formula & space group & case & functional & remark & result \\
\hline
baddeleyite (ZrO$_2$) & - & C replacing O (C$_{O}$), O site with Zr coordination number 4 and average bond distance 2.21 Å, supercell moment 1 μB for charge +1, 0 μB for charge 0, metastable atomic arrangement for charge +1 & DFT-HSE06 & one charge is never the lowest (negative U); the host also self-traps holes; such energies were too low in their lab check & vertical emission energy for radiative capture of a hole by the defect in charge state 0 1.69 eV; vertical photoionization energy for hole emission from charge state +1 4.03 eV \\
θ-Al2O3 & C2/m & N on O's site, on the O site with 3 Al neighbours at a mean 1.79 Å, net spin 0 μB at charge +1 and 1 μB at charge 0 & DD-r2SCAN & a lower electronic state was found; such values missed their lab check & classical (Franck-Condon) emission energy for radiative electron capture at charge +1 1.55 eV; vertical photoionization energy for hole emission from charge state +1 7.10 eV \\
ordered Hf$_{0.5}$Zr$_{0.5}$O$_2$ & Pc & vacancy–H complex (V$_{O}$–H$_{i}$), 1Hf+2Zr-coordinated O site (mean 2.11 Å), net spin polarization 1 μB in the -2 charge state and 0 μB in the -3 charge state & DD-r2SCAN & the host also self-traps holes; such values missed their lab check & vertical emission energy for radiative capture of a hole by the defect in charge state -3 4.81 eV \\
baddeleyite-type HfO$_2$ & - & W–H complex (W$_{Hf}$–H$_{i}$), N↑ − N↓ equivalent to 0 μB at q = +3 and 1 μB at q = +2 & DD-r2SCAN & the pair isn't bound at some charges; such values missed their lab check & classical (Franck-Condon) emission energy for radiative electron capture at charge +3 2.66 eV; vertical photoionisation energy for electron release from charge state +2 4.57 eV \\
Si$_2$N$_2$O & Cmc2$_1$ & Co replacing Si (Co$_{Si}$), N↑ − N↓ equivalent to 4 μB at q = -1 and 3 μB at q = -2 & DFT-HSE06 & such energies were too low in their lab check & classical (Franck-Condon) emission energy for radiative electron capture at charge -1 2.33 eV; vertical photoionisation energy for electron release from charge state -2 3.84 eV; vertical emission energy for radiative capture of a hole by the defect in charge state -2 2.75 eV; vertical photoionization energy for hole emission from charge state -1 4.27 eV \\
A-La$_2$O$_3$ & - & N replacing O (N$_{O}$), net magnetization 0 μB (q = +1), 1 μB (q = 0), metastable geometry for q = +1 & DFT-HSE06 & one charge is never the lowest (negative U); a lower electronic state was found; such energies were too low in their lab check & classical (Franck-Condon) emission energy for radiative electron capture at charge +1 4.37 eV \\
zinc-blende GaAs & F-43m & Os on Ga's site, net spin 1 μB at charge 0 and 2 μB at charge -1 & HISS & the spin is unsure; such values missed their lab check & classical (Franck-Condon) emission energy for radiative electron capture at charge 0 0.23 eV; vertical photoionisation energy for electron release from charge state -1 0.57 eV; vertical emission energy for radiative capture of a hole by the defect in charge state -1 1.15 eV; vertical photoionization energy for hole emission from charge state 0 1.49 eV \\
zinc-blende GaP & - & Zr replacing Ga (Zr$_{Ga}$), N↑ − N↓ equivalent to 0 μB at q = +1 and 1 μB at q = 0 & HISS & such values missed their lab check & classical (Franck-Condon) emission energy for radiative electron capture at charge +1 0.99 eV; vertical photoionisation energy for electron release from charge state 0 1.23 eV; vertical emission energy for radiative capture of a hole by the defect in charge state 0 1.31 eV; vertical photoionization energy for hole emission from charge state +1 1.55 eV \\
bixbyite In2O3 & Ia-3 & N on O's site, net spin 2 μB at charge +3 and 1 μB at charge +2 & HISS & such values missed their lab check & classical (Franck-Condon) emission energy for radiative electron capture at charge +3 0.22 eV; vertical photoionisation energy for electron release from charge state +2 3.21 eV \\
cubic Y2O3 & Ia-3 & Cu on Y's site, on the Y site with 6 O neighbours at a mean 2.28 Å, net spin 1 μB at charge +1 and 2 μB at charge 0, in a metastable form at charge 0 & DFT-HSE06 & such energies were too low in their lab check & classical (Franck-Condon) emission energy for radiative electron capture at charge +1 3.32 eV \\
wurtzite GaN & P63mc & Ge on Ga's site next to a vacancy of N, net spin 1 μB at charge +1 and 0 μB at charge 0 & HISS & such values missed their lab check & classical (Franck-Condon) emission energy for radiative electron capture at charge +1 0.45 eV; vertical photoionisation energy for electron release from charge state 0 1.75 eV; vertical emission energy for radiative capture of a hole by the defect in charge state 0 2.31 eV; vertical photoionization energy for hole emission from charge state +1 3.61 eV \\
cubic BAs & - & interstitial H (H$_{i}$), N↑ − N↓ equivalent to 0 μB at q = +1 and 1 μB at q = 0 & HISS & such values missed their lab check & classical (Franck-Condon) emission energy for radiative electron capture at charge +1 1.01 eV; vertical photoionisation energy for electron release from charge state 0 1.59 eV; vertical emission energy for radiative capture of a hole by the defect in charge state 0 0.56 eV; vertical photoionization energy for hole emission from charge state +1 1.14 eV \\
C & Fd-3m & B–vacancy pair (B$_{C}$–V$_{C}$), N↑ − N↓ equivalent to 1 μB at q = 0 and 2 μB at q = -1 & DD-r2SCAN & such values missed their lab check & classical (Franck-Condon) emission energy for radiative electron capture at charge 0 3.51 eV; vertical photoionisation energy for electron release from charge state -1 3.86 eV; vertical emission energy for radiative capture of a hole by the defect in charge state -1 1.73 eV; vertical photoionization energy for hole emission from charge state 0 2.07 eV \\
β-Si$_3$N$_4$ & - & Si–H complex (Si$_{N}$–H$_{i}$), N site with Si coordination number 3 and average bond distance 1.74 Å, supercell moment 1 μB for charge -1, 0 μB for charge -2, metastable atomic arrangement for charge -1 & DFT-r2SCAN & one charge is never the lowest (negative U); the pair isn't bound at some charges; such energies were too low in their lab check & classical (Franck-Condon) emission energy for radiative electron capture at charge -1 0.79 eV; vertical photoionisation energy for electron release from charge state -2 3.20 eV; vertical emission energy for radiative capture of a hole by the defect in charge state -2 1.79 eV; vertical photoionization energy for hole emission from charge state -1 4.19 eV \\
w-AlN & - & B–vacancy complex (B$_{Al}$–V$_{N}$), N↑ − N↓ equivalent to 0 μB at q = +3 and 1 μB at q = +2 & DFT-HSE06 & such energies were too low in their lab check & classical (Franck-Condon) emission energy for radiative electron capture at charge +3 2.91 eV; vertical photoionisation energy for electron release from charge state +2 5.54 eV; vertical emission energy for radiative capture of a hole by the defect in charge state +2 0.05 eV; vertical photoionization energy for hole emission from charge state +3 2.69 eV \\
rutile GeO$_2$ & P4$_2$/mnm & Co replacing Ge (Co$_{Ge}$), net magnetization 2 μB (q = -1), 3 μB (q = -2), metastable geometry for q = -1 & HISS & a lower electronic state was found; such values missed their lab check & classical (Franck-Condon) emission energy for radiative electron capture at charge -1 0.69 eV; vertical photoionisation energy for electron release from charge state -2 3.16 eV; vertical emission energy for radiative capture of a hole by the defect in charge state -2 1.88 eV; vertical photoionization energy for hole emission from charge state -1 4.35 eV \\